At the rev-vdW-DF2 level, Ir(acac)3 adsorbed on Si-terminated IrSi(011) (axes b < a < c) (acac: acetylacetonate) (remark: this method missed its lab check on binding energies) shows a harmonic free energy of adsorption at 10 Pa and 200 °C of -0.27 eV, a harmonic free energy of adsorption at 10 Pa and 300 °C of 0.09 eV and a harmonic free energy of adsorption at 10 Pa and 400 °C of 0.44 eV.